Task: estimate the r²SCAN + SOC result for electrons in Sr3Zr2O7 [I4/mmm].
Answer: thermopower at room temperature for a doping level of 1e+18 cm⁻³ -484 μV K⁻¹, thermopower at room temperature for a doping level of 1e+19 cm⁻³ -287 μV K⁻¹, thermopower at room temperature for a doping level of 1e+20 cm⁻³ -100 μV K⁻¹ and thermopower at room temperature for a doping level of 1e+21 cm⁻³ -21 μV K⁻¹

Q: What does r²SCAN + SOC give for n-type conduction in beta-lutetium pyrosilicate?
A: The thermopower at room temperature for a doping level of 1e+18 cm⁻³ is -400 μV K⁻¹, the thermopower at room temperature for a doping level of 1e+19 cm⁻³ is -210 μV K⁻¹ and the thermopower at room temperature for a doping level of 1e+20 cm⁻³ is -67 μV K⁻¹.

Q: What does HSE06 + SOC give for n-type conduction in SrSi(AsO$_{4}$)$_{2}$ [C2/m]?
A: The thermopower at room temperature for a doping level of 1e+18 cm⁻³ is -394 μV K⁻¹, the thermopower at room temperature for a doping level of 1e+19 cm⁻³ is -205 μV K⁻¹ and the thermopower at room temperature for a doping level of 1e+20 cm⁻³ is -64 μV K⁻¹.

Q: What does HSE06 + SOC give for electrons in LiSi2B [P42/nmc]?
A: The thermopower at room temperature for a doping level of 1e+18 cm⁻³ is -616 μV K⁻¹, the thermopower at room temperature for a doping level of 1e+19 cm⁻³ is -419 μV K⁻¹, the thermopower at room temperature for a doping level of 1e+20 cm⁻³ is -232 μV K⁻¹ and the thermopower at room temperature for a doping level of 1e+21 cm⁻³ is -95 μV K⁻¹.

Task: estimate the r²SCAN + SOC result for p-type transport in Ba$_{2}$Cu$_{2}$O$_{3}$ [C2/m] (remark: The holes are so heavy that they may hop rather than move in bands, which the calculation assumes).
Answer: thermopower at room temperature for a doping level of 1e+18 cm⁻³ 808 μV K⁻¹, thermopower at room temperature for a doping level of 1e+19 cm⁻³ 609 μV K⁻¹, thermopower at room temperature for a doping level of 1e+20 cm⁻³ 412 μV K⁻¹ and thermopower at room temperature for a doping level of 1e+21 cm⁻³ 220 μV K⁻¹

Task: estimate the r²SCAN + SOC result for p-type transport in ilmenite-type TlSbO$_{3}$.
Answer: thermopower at room temperature for a doping level of 1e+18 cm⁻³ 471 μV K⁻¹, thermopower at room temperature for a doping level of 1e+19 cm⁻³ 277 μV K⁻¹, thermopower at room temperature for a doping level of 1e+20 cm⁻³ 110 μV K⁻¹ and thermopower at room temperature for a doping level of 1e+21 cm⁻³ 51 μV K⁻¹

Task: estimate the HSE06 + SOC result for n-type conduction in Ga$_{7}$AlP$_{8}$ [F-43m].
Answer: thermopower at room temperature for a doping level of 1e+18 cm⁻³ -520 μV K⁻¹, thermopower at room temperature for a doping level of 1e+19 cm⁻³ -323 μV K⁻¹, thermopower at room temperature for a doping level of 1e+20 cm⁻³ -137 μV K⁻¹ and thermopower at room temperature for a doping level of 1e+21 cm⁻³ -43 μV K⁻¹

Task: estimate the r²SCAN + SOC result for n-type conduction in Li$_{8}$Pb$_{3}$ [R-3m] (remark: The undoped crystal's own electrons and holes change the coefficient by 10 μV/K or more up to 10²¹ per cm³ at 300 K, up to 10²¹ at 600 K and up to 10²¹ at 900 K, and the second set's often at heavier doping and lower temperature too. Those values, of which some even have their sign reversed, hang on the overlap, and on giving electrons and holes the same relaxation time. r2SCAN can close a real gap. HSE06 gives these bands no gap).
Answer: thermopower at room temperature for a doping level of 1e+18 cm⁻³ 2 μV K⁻¹, thermopower at room temperature for a doping level of 1e+19 cm⁻³ 2 μV K⁻¹, thermopower at room temperature for a doping level of 1e+20 cm⁻³ 2 μV K⁻¹ and thermopower at room temperature for a doping level of 1e+21 cm⁻³ 3 μV K⁻¹

Q: What does HSE06 + SOC give for p-type transport in La$_{2}$AlN$_{3}$ [C2/c]?
A: The thermopower at room temperature for a doping level of 1e+18 cm⁻³ is 615 μV K⁻¹, the thermopower at room temperature for a doping level of 1e+19 cm⁻³ is 417 μV K⁻¹, the thermopower at room temperature for a doping level of 1e+20 cm⁻³ is 224 μV K⁻¹ and the thermopower at room temperature for a doping level of 1e+21 cm⁻³ is 74 μV K⁻¹.

Task: estimate the HSE06 + SOC result for p-type transport in zinc fluoride [Pbcn].
Answer: thermopower at room temperature for a doping level of 1e+18 cm⁻³ 869 μV K⁻¹, thermopower at room temperature for a doping level of 1e+19 cm⁻³ 671 μV K⁻¹, thermopower at room temperature for a doping level of 1e+20 cm⁻³ 473 μV K⁻¹ and thermopower at room temperature for a doping level of 1e+21 cm⁻³ 276 μV K⁻¹

Task: estimate the HSE06 + SOC result for n-type conduction in Na$_{2}$Cd$_{3}$(P$_{2}$O$_{7}$)$_{2}$ [P-1].
Answer: thermopower at room temperature for a doping level of 1e+18 cm⁻³ -396 μV K⁻¹, thermopower at room temperature for a doping level of 1e+19 cm⁻³ -206 μV K⁻¹ and thermopower at room temperature for a doping level of 1e+20 cm⁻³ -65 μV K⁻¹

Q: What does HSE06 + SOC give for n-type conduction in YCo$_{3}$O$_{6}$ [C2/m]?
A: The thermopower at room temperature for a doping level of 1e+18 cm⁻³ is -672 μV K⁻¹, the thermopower at room temperature for a doping level of 1e+19 cm⁻³ is -475 μV K⁻¹, the thermopower at room temperature for a doping level of 1e+20 cm⁻³ is -281 μV K⁻¹ and the thermopower at room temperature for a doping level of 1e+21 cm⁻³ is -114 μV K⁻¹.